Calculated properties

Sc$_6$AsS$_5$ (space group C2/m, monoclinic), (0 1 0) surface plane, 16.5 Å thick film; hybrid DFT (HSE06); DOS within ~0.2 eV of E$_F$ 0.340 states/eV per atom
GeSbTe3 (space group R3m), sheet, 3 layers; DFT (LDA); DOS within ~0.2 eV of E$_F$ 0.540 states/eV per atom